First-principles data

P on Te's site next to a vacancy of Te in zinc-blende CdTe (F-43m) (charge +1, atom: Cd with 1 P at 2.46 Å and 2 Te at 2.82 Å, 2.5 Å from the defect) was studied in PBEsol ΔSCF on r2SCAN geometries (remark: such values missed their lab check, which had only other elements), where its Cd 3d core-electron binding energy shift (ΔCEBE) relative to the pristine lattice equals 0.32 eV.